{"formula": "α-cristobalite SiO2(101) with 4.9 single silanols per nm²", "case": "band of the wag of OH2 bonded to La (mixed with the rock of OH2 bonded to La; one mode per cell) at the reacting site before the step La-O-H* + HfCl4 → La-O-HfCl3* + HCl (earlier: LaCp3 binds at O-H and loses Cp as CpH, then H2O replaces the grafted group's Cp with OH, releasing CpH (twice)), 1.6 nm² cell", "xc": "PBEsol", "remark": "not checked against measurements; other bonds also changed, which the equation doesn't show; less sure, as it couples to atoms that were held", "IR intensity per cell with the field normal to the surface [km/mol]": 7.0}